Simulation summary

CoFeO2 (space group P3m1), under uniaxial strain of +1.5% in the [0001] direction by DFT-PBEsol (remark: doubtful) → average Poisson strain -0.581 %